DFT results

LAK on r2SCAN geometries run on amorphous In-Ga-Zn oxide (In:Ga:Zn = 1:3:6), metal with a share of the trapped electrons at an O vacancy holding one H (charge -1; with two electrons trapped on metals) (remark: such values missed their lab check; a learned potential made the glass; some sites may ionize in a larger cell; some sites aren't minima in HSE06; some sites include a lasting rearrangement of the glass; most sites are probably less stable than at charge +1) finished: magnitude of the ⁷¹Ga quadrupole coupling constant C_Q, averaged over 23 sites where the metal is Ga = 20.9 MHz, minimum magnitude of C_Q(⁷¹Ga) over 23 such Ga sites = 9.0 MHz, ⁷¹Ga nuclear quadrupole coupling constant C_Q (largest absolute value, 23 sites with Ga in that position) = 31.1 MHz, standard deviation (1σ) of the magnitude of the ⁷¹Ga quadrupolar coupling constant C_Q over 23 sites where that atom is Ga = 6.0 MHz
DFT-r2SCAN run on non-crystalline In–Ga–Zn oxide with [In]:[Ga]:[Zn] = 2:1:3, metal with a share of the trapped electrons at an O vacancy (charge 0) (remark: such values missed their lab check; a learned potential made the glass; some sites may ionize in a larger cell) finished: magnitude of the ⁷¹Ga quadrupole coupling constant C_Q, averaged over 7 sites where the metal is Ga = 17.5 MHz, minimum magnitude of C_Q(⁷¹Ga) over 7 such Ga sites = 12.0 MHz, ⁷¹Ga nuclear quadrupole coupling constant C_Q (largest absolute value, 7 sites with Ga in that position) = 25.1 MHz, standard deviation (1σ) of the magnitude of the ⁷¹Ga quadrupolar coupling constant C_Q over 7 sites where that atom is Ga = 4.8 MHz
DFT-r2SCAN run on low-density a-InGaZnO4 model with ρ = 5.24 g·cm⁻³, metal with a share of the trapped electrons at an O vacancy holding one H (charge -1; with two electrons trapped on metals) (remark: such values missed their lab check; a learned potential made the glass; some sites may ionize in a larger cell; most sites are probably less stable than at charge +1) finished: magnitude of the ⁷¹Ga quadrupole coupling constant C_Q, averaged over 11 sites where the metal is Ga = 20.7 MHz, minimum magnitude of C_Q(⁷¹Ga) over 11 such Ga sites = 8.0 MHz, ⁷¹Ga nuclear quadrupole coupling constant C_Q (largest absolute value, 11 sites with Ga in that position) = 33.6 MHz, standard deviation (1σ) of the magnitude of the ⁷¹Ga quadrupolar coupling constant C_Q over 11 sites where that atom is Ga = 8.4 MHz
DFT-r2SCAN run on non-crystalline In–Ga–Zn oxide with [In]:[Ga]:[Zn] = 10:1:1, nearest metal to an H on metal at an O vacancy holding one H (charge +1) (remark: such values missed their lab check; a learned potential made the glass; some sites aren't minima in HSE06) finished: magnitude of the ⁷¹Ga quadrupole coupling constant C_Q, averaged over 6 sites where the metal is Ga = 12.4 MHz, minimum magnitude of C_Q(⁷¹Ga) over 6 such Ga sites = 6.7 MHz, ⁷¹Ga nuclear quadrupole coupling constant C_Q (largest absolute value, 6 sites with Ga in that position) = 18.9 MHz, standard deviation (1σ) of the magnitude of the ⁷¹Ga quadrupolar coupling constant C_Q over 6 sites where that atom is Ga = 5.1 MHz
LAK on r2SCAN geometries run on amorphous In-Ga oxide (In:Ga = 1:5), metal with a share of the trapped electrons at an O vacancy holding one H (charge -1; with two electrons trapped on metals) (remark: such values missed their lab check; a learned potential made the glass; some sites may ionize in a larger cell; some sites aren't minima in HSE06; some sites include a lasting rearrangement of the glass; most sites are probably less stable than at charge +1) finished: magnitude of the ⁷¹Ga quadrupole coupling constant C_Q, averaged over 42 sites where the metal is Ga = 23.1 MHz, minimum magnitude of C_Q(⁷¹Ga) over 42 such Ga sites = 6.3 MHz, ⁷¹Ga nuclear quadrupole coupling constant C_Q (largest absolute value, 42 sites with Ga in that position) = 43.0 MHz, standard deviation (1σ) of the magnitude of the ⁷¹Ga quadrupolar coupling constant C_Q over 42 sites where that atom is Ga = 6.6 MHz, site-averaged size of the nuclear quadrupole coupling constant C_Q of ⁷¹Ga over 25 sites with 3 O neighbors = 24.4 MHz, site-averaged size of the nuclear quadrupole coupling constant C_Q of ⁷¹Ga over 9 sites with 3 O and 1 H neighbors = 22.6 MHz
HSE06 on r2SCAN geometries run on amorphous In-Ga oxide (In:Ga = 1:1), metal with a share of the trapped electrons at an O vacancy holding one H (charge -1; with two electrons trapped on metals) (remark: such values missed their lab check; a learned potential made the glass; some sites may ionize in a larger cell; some sites aren't minima in HSE06; some sites include a lasting rearrangement of the glass; most sites are probably less stable than at charge +1) finished: magnitude of the ⁷¹Ga quadrupole coupling constant C_Q, averaged over 24 sites where the metal is Ga = 23.6 MHz, minimum magnitude of C_Q(⁷¹Ga) over 24 such Ga sites = 12.7 MHz, ⁷¹Ga nuclear quadrupole coupling constant C_Q (largest absolute value, 24 sites with Ga in that position) = 54.1 MHz, standard deviation (1σ) of the magnitude of the ⁷¹Ga quadrupolar coupling constant C_Q over 24 sites where that atom is Ga = 9.0 MHz, site-averaged size of the nuclear quadrupole coupling constant C_Q of ⁷¹Ga over 15 sites with 3 O neighbors = 24.3 MHz, site-averaged size of the nuclear quadrupole coupling constant C_Q of ⁷¹Ga over 6 sites with 4 O neighbors = 19.2 MHz
HSE06 on r2SCAN geometries run on non-crystalline In–Ga–Zn oxide with [In]:[Ga]:[Zn] = 1:3:2, nearest metal to an H on metal at an O vacancy holding two H (charge +2) (remark: such values missed their lab check; a learned potential made the glass; some sites include a lasting rearrangement of the glass) finished: magnitude of the ⁷¹Ga quadrupole coupling constant C_Q, averaged over 7 sites where the metal is Ga = 15.7 MHz, minimum magnitude of C_Q(⁷¹Ga) over 7 such Ga sites = 7.9 MHz, ⁷¹Ga nuclear quadrupole coupling constant C_Q (largest absolute value, 7 sites with Ga in that position) = 27.7 MHz, standard deviation (1σ) of the magnitude of the ⁷¹Ga quadrupolar coupling constant C_Q over 7 sites where that atom is Ga = 6.6 MHz
DFT-r2SCAN run on non-crystalline In–Ga–Zn oxide with [In]:[Ga]:[Zn] = 2:1:1, nearest metal to an H on metal at interstitial H (charge -1) (remark: such values missed their lab check; a learned potential made the glass; some sites include a lasting rearrangement of the glass; most sites probably have a lower form) finished: magnitude of the ⁷¹Ga quadrupole coupling constant C_Q, averaged over 8 sites where the metal is Ga = 17.3 MHz, minimum magnitude of C_Q(⁷¹Ga) over 8 such Ga sites = 2.6 MHz